1. monoclinic La2(C4O4)(SO4)2·4H2O in P21/c, #14: r²SCAN+rVV10 La 5d orbital occupancy per atom 1.1, mean energy of the filled lanthanum 5d states measured from the valence band edge -5.15 eV, La 4f orbital occupancy per atom 0.2, mean energy of the filled lanthanum 4f states measured from the valence band edge -3.69 eV, H 1s orbital occupancy per atom 0.4, mean energy of the filled hydrogen 1s states measured from the valence band edge -7.85 eV
2. monoclinic CsCdMnCl6 in C2, #5: r²SCAN+U+rVV10 V_zz(Mn) -2.82 ×10²¹ V/m², η of the EFG at Mn 0.10, Mn quadrupolar coupling constant C_Q (absolute value) 22.5 MHz, max. NQR freq. (Mn) 6.74 MHz